conversion of adsorbed CHCHCHC(CH)CHC and adsorbed oxygen into adsorbed CCHCHC(CH)CHC and adsorbed OH on Ru(0001) by rev-vdW-DF2 (remark: not checked against measurements) -> energy change of the surface reaction, each species adsorbed on its own 0.39 eV
SiBr$_2$(CH$_3$)$_2$* fragmentation step giving SiBr$_2$CH$_3$* + CH$_3$* on an Mo(110) slab by r2SCAN+rVV10//rev-vdW-DF2 (remark: not checked against measurements) -> energy change of the surface reaction, each species adsorbed on its own -0.12 eV